Simulation summary

Ba3Ge2N2 in P21/m | r2SCAN meta-GGA | phonon cutoff energy 78 meV